DFT results

compound  symmetry  functional  remark  ω_max(Γ) [cm^-1]
Gd3Sc5O12  Ia-3d, no. 230  r2SCAN meta-GGA  without LO-TO splitting  742
SrNbF7  P21/m, no. 11  r2SCAN meta-GGA  without LO-TO splitting  646
CaY3Mn4O12  Pm, no. 6  r2SCAN+U  without LO-TO splitting  576
PtP2O7  P21/c, no. 14  r2SCAN meta-GGA  without LO-TO splitting  1202
FeInTeO6  P42nm  r2SCAN+U  without LO-TO splitting  772
Ag2WS4  P-42m  r2SCAN+rVV10  without LO-TO splitting  447
Cr3AlB4  Pmmm, no. 47  r2SCAN meta-GGA  without LO-TO splitting  925
Ca5In2P6  Pbam, no. 55  r2SCAN meta-GGA  without LO-TO splitting  401